First-principles data

When a (100)-oriented film of AgCuW (around 11 Å in thickness) is calculated with DFT (PBEsol), the work function is 4.5 eV. We ran DFT (PBEsol) on oxygen at the fluorine position in potassium hexafluorophosphate (KPF6) (space group R-3) (x_O = 16.7%) and found that its net spin moment of the cell is 1 μB and its largest spin moment on one atom is 0.695 μB.